Computed values

polar orthorhombic HfO₂ whose cation sites are 3.12% Al and 3.12% Sc, with 1.56% of the O sites vacant to compensate, relaxed lattice parameters and positions (zero stress), one Hf₃₀AlScO₆₃ SQS, no configurational averaging by r²SCAN+rVV10 -> mean Born effective charge of Al 3.32 e, mean Born effective charge of Hf 5.16 e, mean Born effective charge of Sc 4.00 e, mean Born effective charge of O -2.57 e